compound; symmetry; experimental value; method; result
cubic Ba₃Nb₂Tc₂O₁₂; Pn-3m; -; HSE06 hybrid DFT; "calculated direct gap E_g^dir 1.45 eV; mass density 6.38 g/cm^3; decomposition energy (negative if stable) 41 meV per atom"
cubic Be₄SiN₄; P-43m; -; HSE06 hybrid DFT; calculated direct gap E_g^dir 4.46 eV
Nb2VO6; P42/mnm; -; r2SCAN+U; calculated direct gap E_g^dir 0.35 eV
YSbSe4; P21/c; -; r2SCAN+rVV10; calculated direct gap E_g^dir 0.95 eV
AcS2; P21/c; -; HSE06 hybrid DFT; calculated direct gap E_g^dir 2.30 eV
monoclinic Al₄Ge₃SiSe₄; Pm; -; HSE06 hybrid DFT; "calculated direct gap E_g^dir 1.51 eV; bandgap calculated with spin–orbit coupling (SOC) 1.43 eV"
cubic gallium(II) selenide; Pa-3; GaSe (phase not stated): smallest direct gap 2.0 eV (single crystal, 298 K, E0 reflection peak at zone centre, same for both polarizations); vdW-DF-cx; calculated direct gap E_g^dir 0.32 eV
orthorhombic Li₂Fe₃O₅; Pnna; -; r2SCAN+U; calculated direct gap E_g^dir 1.60 eV
rutile GeO2; P42/mnm; optical gap 5.35 eV (rutile, direct-allowed transition), density 6.24 g/cm³ (tetragonal); HSE06 hybrid DFT; "calculated direct gap E_g^dir 3.82 eV; mass density 6.25 g/cm^3; decomposition energy (negative if stable) -457 meV per atom"
tetragonal CsLiAu₂; I-42d; -; HSE06 hybrid DFT; "calculated direct gap E_g^dir 2.07 eV; bandgap calculated with spin–orbit coupling (SOC) 1.77 eV"
tetragonal Ag₂CuPS₄; I-4; -; HSE06 hybrid DFT; calculated direct gap E_g^dir 2.48 eV
rhombohedral Bi₆WO₁₂; R-3; -; HSE06 hybrid DFT; calculated direct gap E_g^dir 3.61 eV